Computed values

Compound & Symmetry & System & Functional & Result & experiment \\
\hline
AlCdMg6 & P4/mmm & - & SevenNet-l3i5 (machine-learned potential) & Voigt–Reuss–Hill shear modulus 9.20 GPa; Hill-averaged Young's modulus 25.74 GPa; C11 57.47 GPa; C12 34.04 GPa; C13 35.38 GPa; C33 56.03 GPa & - \\
SrRhCuGe2 & I-4m2 & - & MACE-MPA-0 (machine-learned potential) & Voigt–Reuss–Hill shear modulus 32.91 GPa; Hill-averaged Young's modulus 84.97 GPa; C11 122.6 GPa; C12 32.22 GPa; C13 54.31 GPa; C33 85.08 GPa & - \\
MgK2Rb2P2 & R-3m & - & PET-OMat-S (machine-learned potential) & Voigt–Reuss–Hill shear modulus 8.05 GPa; Hill-averaged Young's modulus 20.20 GPa; C11 24.42 GPa; C12 9.81 GPa; C13 5.47 GPa; C33 33.73 GPa & - \\
GaNaCs2Br6 & Fm-3m & keeping the Cs2NaInBr6 lattice & DFT (r2SCAN) & Voigt–Reuss–Hill shear modulus 8.86 GPa; Hill-averaged Young's modulus 21.88 GPa; C11 26.06 GPa; C12 7.63 GPa; C44 8.63 GPa & - \\
hexagonal CdTe & - & - & optB88-vdW & Voigt–Reuss–Hill shear modulus 12.15 GPa; Hill-averaged Young's modulus 32.86 GPa; C11 54.09 GPa; C12 30.94 GPa; C13 25.14 GPa & CdTe (F-43m): shear modulus = 14.2 GPa; CdTe (cubic, F-43m): Young's modulus = 36.52 GPa \\
LaNi2In & R-3m & - & SevenNet-l3i5 (machine-learned potential) & Voigt–Reuss–Hill shear modulus 27.46 GPa; Hill-averaged Young's modulus 74.10 GPa; ΔE (vs. Pmma phase) 57.54 meV per atom; Poisson's ratio from the Hill-averaged bulk and shear moduli 0.349; polycrystalline longitudinal elastic wave velocity vl 3.933 km/s; aggregate shear-wave velocity VS 1.892 km/s & - \\
In4Au3AgO8 & Imm2 & - & MACE-MPA-0 (machine-learned potential) & Voigt–Reuss–Hill shear modulus 35.74 GPa; Hill-averaged Young's modulus 96.32 GPa; Poisson's ratio from the Hill-averaged bulk and shear moduli 0.347; polycrystalline longitudinal elastic wave velocity vl 4.225 km/s; aggregate shear-wave velocity VS 2.043 km/s; Debye temperature from elastic wave velocities 273.7 K & - \\
Pb4S3 & R-3m & - & PET-OMat-S (machine-learned potential) & Voigt–Reuss–Hill shear modulus 10.70 GPa; Hill-averaged Young's modulus 29.30 GPa; C11 46.66 GPa; C12 26.24 GPa; C13 35.97 GPa; C33 54.94 GPa & - \\